First-principles data

Au$_{7}$Si (space group Fm-3m) | AM05 (remark: doubtful: it includes the strain energy of another functional's geometry) | formation enthalpy 0.1 eV atom⁻¹
Co$_{2}$In (space group P6$_{3}$/mmc) | DFT-PBEsol | formation enthalpy 0.3 eV atom⁻¹
Pd$_{3}$Sn (space group P6$_{3}$/mmc) | SCAN+rVV10 | formation enthalpy -0.5 eV atom⁻¹
AgLuTe2 (space group R-3m) | DFT-PBEsol | formation enthalpy -0.7 eV atom⁻¹
Ga5P4Sb (space group R3m) | AM05 (remark: doubtful: it includes the strain energy of another functional's geometry) | formation enthalpy -0.3 eV atom⁻¹
Ti$_{2}$Rh (space group I4/mmm) | DFT-HSE06 (remark: doubtful: it includes the strain energy of another functional's geometry) | formation enthalpy -0.8 eV atom⁻¹
SrMg$_{2}$Pt (space group Cmcm) | DFT-r2SCAN | formation enthalpy -0.6 eV atom⁻¹
ordered Cd$_{0.5}$Hg$_{0.5}$Se$_{0.75}$Te$_{0.25}$ (space group P3m1) | DFT-r2SCAN | formation enthalpy -0.4 eV atom⁻¹